| Crystal | System | Method | Remark | ⁹¹Zr isotropic hyperfine coupling constant [MHz] |
|---|---|---|---|---|
| monoclinic zirconia | Ge_{Zr}–Ge_{Zr} pair, charge +1, spin 1/2, about Ci symmetry, nucleus: Zr with 7 O at 2.02 to 2.72 Å, 2.72 Å from the atom with the most spin, mean of 2 alike | PBEsol on HSE06 geometries | the isotropic part is numerically unsure by about 3 MHz; the isotropic part lacks core polarization | 0.98 |